With DFT (r2SCAN), we obtain for hexagonal CoB (No. 194) a mass per unit volume of 7.237 g/cc, a ⟨d_NN⟩ of 1.962 Å, a unit-cell parameter a of 3.132 Å, a unit-cell parameter c of 3.768 Å and a ⟨d_NN⟩ (Co site, 6-fold coordination) of 2.039 Å. In the lab, CoB (orthorhombic, Pnma) shows a density of 7.25 g/cm³.